Calculated properties

crystal	space group	case	theory	remark	result
beta-V2Cu2O7	-	-	MACE-MPA-0 (machine-learned potential)	not the ground state	shear modulus (Hill average) 22.60 GPa; Young's modulus (Hill average) 56.12 GPa; Poisson's ratio (Hill average) 0.242; longitudinal speed of sound in a polycrystal 4.312 km/s; transverse speed of sound in a polycrystal 2.517 km/s; elastic Debye temperature 341.4 K
(100)-oriented tetragonal GaAgMg2S4 surface	I-42m	11.4 Å thick film	LDA	doubtful: it includes the strain energy of another functional's geometry	surface energy 1.04 J/m2